Calculated properties

r2SCAN meta-GGA gives PrGaO3 (space group Pnma) a cell volume per atom of 11.7 Å3/atom.
r2SCAN meta-GGA predicts that Cs₉Au₂ (space group R-3, rhombohedral) has a cell volume per atom of 96.4 Å3/atom.